When MnHP2O7 (space group P2_1/c) is calculated with r2SCAN+U, the Mn 3d PDOS per atom integrated over occupied states is 4.8, the Mn 3d-band center vs. VBM (occupied states) is -3.26 eV, the H 1s PDOS per atom integrated over occupied states is 0.4, the H 1s-band center vs. VBM (occupied states) is -7.97 eV, the P 3p PDOS per atom integrated over occupied states is 1.1 and the P 3p-band center vs. VBM (occupied states) is -5.79 eV.

We ran r2SCAN+rVV10 on Fr4OBr2 (space group I4/mmm) and found that its O 2p PDOS per atom integrated over occupied states is 5.5, its O 2p-band center vs. VBM (occupied states) is -0.78 eV, its Br 4p PDOS per atom integrated over occupied states is 5.8 and its Br 4p-band center vs. VBM (occupied states) is -3.97 eV.